Calculated properties

crystal & symmetry & case & theory & remark & E$_{form}$ [eV] \\
\hline
Ca$_9$Sn$_3$O$_2$ & P$\bar{3}$m1, No. 164 & neutral missing tin atom (site 2 of 2), 28-atom supercell, referenced to the pure elements & SevenNet-0+D3(BJ) (machine-learned potential) & - & 3.15 \\
SrTcO$_3$ & Imma, No. 74 & neutral missing strontium atom, 30-atom supercell, referenced to the pure elements & vdW-DF-cx & doubtful: it includes the strain energy of another functional's geometry & 4.54 \\
Ba$_2$SrPt$_7$B$_2$ & C2/m, No. 12 & neutral missing barium atom, 36-atom supercell, referenced to the pure elements & r2SCAN meta-GGA & - & 2.00 \\
La5PSb4 & I4/mmm & neutral Sb vacancy (site 2 of 2), 30-atom cell, from the pure elements & DFT (PBEsol) & - & 2.96 \\
Ga$_4$PAs$_2$Sb & Amm2, No. 38 & neutral missing gallium atom (next to 2 As and 2 Sb), 32-atom supercell, referenced to the pure elements & r2SCAN+SOC & doubtful: it includes the strain energy of another functional's geometry & 2.09 \\
La$_2$Au$_3$Cu & Pmm2, No. 25 & neutral copper on the gold site (next to 3 Au), 24-atom supercell, referenced to the pure elements & DFT (PBEsol) & - & 0.85 \\
CuZn$_2$WO$_6$ & P1, No. 1 & neutral missing oxygen atom (site 1 of 6), 30-atom supercell, referenced to the pure elements & DFT (PBEsol) & - & 3.13 \\
TaMo2CN2 & P-6m2 & neutral Ta vacancy, 24-atom cell, from the pure elements & PET-OMat-S (machine-learned potential) & - & 2.21 \\